Computed values

## 4H-silicon carbide (P63mc), Fe_Si, 4H phase, S = 5/2 center at the Si h site, net charge -1 e, local symmetry close to C_3v
r²SCAN on HSE06 geometries results
net spin on all the C atoms: 0.91 electrons
net spin on all the Fe atoms: 3.77 electrons
net spin on all the Si atoms: 0.31 electrons

## hafnium oxide (Pca21), C_O, q = -1, S = 1/2, 4-fold coordinated O site with a mean Hf–O distance of 2.18 Å, approximate C1 symmetry
PBEsol on HSE06 geometries results
remark: the electron may be partly the host's own
net spin on all the C atoms: 0.61 electrons
net spin on all the Hf atoms: 0.14 electrons
net spin on all the O atoms: 0.25 electrons

## c-silicon, (N_Si–C_Si) defect complex, spin-1/2 defect with charge 0 in a roughly C_3v configuration
r²SCAN on HSE06 geometries results
remark: sensitive to the k-mesh
net spin on all the C atoms: 0.47 electrons
net spin on all the N atoms: 0.01 electrons
net spin on all the Si atoms: 0.53 electrons

## β-silicon nitride, C_N, q = 0, S = 1/2, 3-fold coordinated N site with a mean Si–N distance of 1.73 Å, approximate C_3h symmetry
PBEsol on HSE06 geometries results
net spin on all the C atoms: 0.65 electrons
net spin on all the N atoms: 0.27 electrons
net spin on all the Si atoms: 0.07 electrons

## alpha-quartz SiO2 (P3221), C on Si's site, charge -1, spin 1/2, about C1 symmetry
r²SCAN on HSE06 geometries results
remark: this charge is never the stable one
net spin on all the C atoms: 0.67 electrons
net spin on all the O atoms: 0.29 electrons
net spin on all the Si atoms: 0.03 electrons

## carbon (Fd-3m), Cu_C, charge q = +1, electron spin 1, symmetry ≈ C_3v
r²SCAN on HSE06 geometries results
net spin on all the C atoms: 1.59 electrons
net spin on all the Cu atoms: 0.41 electrons

## monoclinic gallium oxide, C_O, q = +3, S = 1/2, 3-fold coordinated O site with a mean Ga–O distance of 1.91 Å, approximate C1 symmetry
r²SCAN on HSE06 geometries results
remark: this charge is never the stable one
net spin on all the C atoms: 0.65 electrons
net spin on all the Ga atoms: 0.09 electrons
net spin on all the O atoms: 0.26 electrons

## HfZrO4 (Pc), C on O's site next to interstitial H, polar orthorhombic phase, Hf and Zr in alternate (001) planes, charge 0, spin 1/2, on the O site with 2 Hf and 1 Zr at a mean 2.11 Å, about C1 symmetry
PBEsol on HSE06 geometries results
remark: this charge is never the stable one
net spin on all the C atoms: 0.60 electrons
net spin on all the H atoms: 0.05 electrons
net spin on all the Hf atoms: 0.07 electrons
net spin on all the O atoms: 0.23 electrons
net spin on all the Zr atoms: 0.05 electrons

## bixbyite In2O3 (Ia-3), C on O's site next to a vacancy of O, charge +1, spin 1/2, about C1 symmetry
r²SCAN on HSE06 geometries results
remark: this charge is never the stable one
net spin on all the C atoms: 0.73 electrons
net spin on all the In atoms: 0.05 electrons
net spin on all the O atoms: 0.23 electrons